Calculations on Lu2S3 (space group Fddd) with r2SCAN meta-GGA yield a median optical excitation energy of 6.349 eV.

Calculations on BaCoO2 (space group Cmme) (-1.5% biaxial strain in the (010) plane) with DFT (PBEsol) (remark: doubtful) yield a strain energy per atom of 4.602 meV atom⁻¹.